Computed values

| Crystal | Symmetry | Case | Theory | Remark | Result |
|---|---|---|---|---|---|
| beta-Si$_3$N$_4$ | - | interstitial titanium atom (Ti$_{i}$), μ$_{tot}$(q = +2) = 2 μB, μ$_{tot}$(q = +1) = 3 μB | DD-r²SCAN | such values missed their lab check | 0 K emission peak width (FWHM) for capture of a CBM electron by the +2 charge state 0.53 eV; photoluminescence linewidth at 0 K for recombination of a valence-band hole with the defect in charge state +1 0.55 eV |
| quartz (SiO$_2$) | #154 | osmium atom occupying a silicon lattice site (OsSi), μ$_{tot}$(q = +2) = 2 μB, μ$_{tot}$(q = +1) = 1 μB | DD-r²SCAN | the spin is unsure; such values missed their lab check | 0 K emission peak width (FWHM) for capture of a CBM electron by the +2 charge state 0.60 eV; photoluminescence linewidth at 0 K for recombination of a valence-band hole with the defect in charge state +1 0.61 eV |
| zinc-blende InP | #216 | missing phosphorus atom (VP), μ$_{tot}$(q = 0) = 1 μB, μ$_{tot}$(q = -1) = 0 μB | HSE06 | one charge is never the lowest (negative U); such values missed their lab check | photoluminescence linewidth at 0 K for recombination of a valence-band hole with the defect in charge state -1 0.15 eV |
| 4H-SiC | - | silicon–carbon divacancy (VSi–VC), at the h site of C and the k site of Si, spin moment 0 μB in charge state -2 and 1 μB in charge state -3 | HISS | such values missed their lab check | photoluminescence linewidth at 0 K for recombination of a valence-band hole with the defect in charge state -3 0.39 eV |
| monoclinic ZrO$_2$ | - | silicon atom occupying a zirconium lattice site (SiZr), N↑ − N↓ equivalent to 0 μB at q = 0 and 1 μB at q = -1, higher-lying local minimum at q = 0 | DD-r²SCAN | the host also self-traps holes; such values missed their lab check | photoluminescence linewidth at 0 K for recombination of a valence-band hole with the defect in charge state -1 0.42 eV |
| wurtzite GaN | P63mc | interstitial Pt, net spin 0 μB at charge +2 and 1 μB at charge +1 | HISS | such values missed their lab check | 0 K emission peak width (FWHM) for capture of a CBM electron by the +2 charge state 0.30 eV |
| monoclinic HfO2 | P21/c | Nb on Hf's site, net spin 0 μB at charge +1 and 1 μB at charge 0 | HSE06 | such values missed their lab check | 0 K emission peak width (FWHM) for capture of a CBM electron by the +1 charge state 0.57 eV |
| diamond cubic Si | Fd-3m | interstitial Sc, net spin 0 μB at charge +3 and 1 μB at charge +2 | DD-r²SCAN | such values missed their lab check | 0 K emission peak width (FWHM) for capture of a CBM electron by the +3 charge state 0.10 eV |
| zinc-blende SiGe | - | missing germanium atom (VGe), ordered alloy, total magnetic moment 0 μB for q = 0 and 1 μB for q = -1 | HISS | the same atoms are lower as another defect; a lower electronic state was found; the spin is unsure; such values missed their lab check | 0 K emission peak width (FWHM) for capture of a CBM electron by the 0 charge state 0.13 eV; photoluminescence linewidth at 0 K for recombination of a valence-band hole with the defect in charge state -1 0.09 eV |
| β-Ga$_2$O$_3$ | #12 | chromium atom occupying a gallium lattice site (CrGa), Ga site in a shell of 4 O, mean radius 1.84 Å, charge states +2 and +1 with net moments of 1 μB and 2 μB respectively, the +1 state being metastable | HISS | such values missed their lab check | 0 K emission peak width (FWHM) for capture of a CBM electron by the +2 charge state 0.65 eV |
| diamond-cubic Ge | Fd-3m | vacancy of Ge next to interstitial H, net spin 0 μB at charge -1 and 1 μB at charge -2 | DD-r²SCAN | the spin is unsure; depends on the cell's size; such values missed their lab check | 0 K emission peak width (FWHM) for capture of a CBM electron by the -1 charge state 0.05 eV; photoluminescence linewidth at 0 K for recombination of a valence-band hole with the defect in charge state -2 0.04 eV |
| w-AlN | - | calcium atom occupying an aluminum lattice site (CaAl), μ$_{tot}$(q = +1) = 2 μB, μ$_{tot}$(q = 0) = 1 μB | HISS | such values missed their lab check | 0 K emission peak width (FWHM) for capture of a CBM electron by the +1 charge state 0.57 eV |